Formula	Case	Method	Remark	Result
BNB adsorbed on Ru(10-15)	-	RPBE//rev-vdW-DF2	the same calculation in rev-vdW-DF2 missed its lab check	E_form (ref. BH3(g), NH3(g), H2(g)) -2.99 eV
O_i in amorphous InGaZnO4 generated with a cooling rate of 3 K/ps	at a site where it rests at charge 0 as a peroxide ion, with O bonded to Ga at 2.02 Å, In at 2.22 Å, and O bonded to In at 2.16 Å, In at 2.24 Å, Fermi level at the conduction band minimum, against ½O2	HISS	a learned potential made the glass; not checked against measurements, and a related check on crystals missed; one site in one model	E_form, charge state 0 1.26 eV; E_form, charge state -2 -1.49 eV